First-principles data

CaSr3S4 [P4/mmm] | LDA | volume: 24.8 Å³/atom